crystal & symmetry & system & functional & remark & result \\
\hline
Cs3NbO4 & Imm2 & -1.5% biaxial strain in the (001) plane & vdW-DF & - & energy relative to the unstrained cell 1.794 meV/atom; mean in-plane stress, positive in tension -0.691 GPa \\
Ni-Zn compound Ni$_{7}$Zn$_{3}$ & C2/m, no. 12 & ferromagnetic order & DFT (LDA) & - & net magnetic moment 0.13 μB/atom \\
Rb$_{2}$Hg$_{3}$Sn$_{2}$S$_{8}$ (rubidium mercury tin sulfide) & P$\bar{1}$, no. 2 & - & PET-MAD-S 1.6 (machine-learned potential) & - & volume 29.5 Å³/atom \\
C$_{9}$H$_{7}$P$_{3}$ & P$\bar{1}$, no. 2 & - & r2SCAN+D3(BJ) & doubtful: the cell isn't fully relaxed & calculated smallest direct gap 1.335 eV \\